First-principles data

1. YGeSbTe4 (Pnma): r²SCAN density 5.53 g cm⁻³, energy above the convex hull of competing phases 57 meV atom⁻¹, crystal binding energy relative to isolated atoms 3.42 eV per atom
2. Tl4CaO3 (R-3m), carriers: both: HSE06 valence band complexity factor Nv*K* from HSE06 9.5, assured hole Fermi surface complexity factor (HSE06) 9.5, smallest HSE06 direct gap between the top two valence bands near the band edge 0.49 eV, averaged effective mass of the heavier carrier type with the HSE06 hybrid functional 0.62 m_e
3. Cd7Ga3Sb3S7 (Pmm2): TASK calculated min. direct gap minus Eg (TASK mGGA) 0.00 eV
4. Hf2Ta4V7 (R-3m): r²SCAN density 11.44 g cm⁻³, energy above the convex hull of competing phases 98 meV atom⁻¹, crystal binding energy relative to isolated atoms 5.93 eV per atom, density of states at the Fermi level 1.31 per eV per atom
5. Te2Se (C2), temperature: 900, bands: hse06, carriers: electrons, doping: 19: AMSET without the carriers' screening of phonons (r2SCAN's bands fitted to HSE06's, with spin-orbit coupling) relative contribution of polar optical phonons to electron scattering in the pure crystal at 900 K 66 %, polar optical phonon scattering rate of electrons in the pure crystal at 900 K 51.4 per ps, thermoelectric power from AMSET for 10¹⁹ electrons/cm³ at 900 K -352 uV/K
6. Pt2TeSe2 (R-3m): vdW-DF3-opt2 density 10.44 g cm⁻³, energy above the convex hull of competing phases 37 meV atom⁻¹, density of states at the Fermi level 0.30 per eV per atom
7. Tl3AsTe3 (P213), temperature: 300: Boltzmann equation in r2SCAN+rVV10 average lattice thermal conductivity at room temperature from the Boltzmann transport equation with r2SCAN 0.23 W m⁻¹ K⁻¹, κ_lat along the lowest-conductivity axis (T = 300 K, BTE, r²SCAN) 0.23 W m⁻¹ K⁻¹, κL,max/κL,min at room temperature (r2SCAN, BTE) 1.00, mode-averaged phonon linewidth normalized by frequency at room temperature in r2SCAN with van der Waals corrections 7.0 %, coherence fraction κC/(κP + κC) at room temperature in vdW-corrected r2SCAN 56 %
8. Hg6Cd2ZrTi7O24 (R3): r2SCANh magnetization M 0.00 μ_B/atom